Calculated properties

When L12 TaCo3 (at 5 GPa) is calculated with r²SCAN (remark: doubtful: it includes the strain energy of another functional's geometry), the enthalpy relative to the R-3m phase is 0.90 meV per atom. We ran r2SCAN+rVV10 on Sb2Te3 in C2/c (at 2 GPa) (remark: doubtful: it includes the strain energy of another functional's geometry) and found that its enthalpy relative to the R-3m phase is 129.9 meV per atom.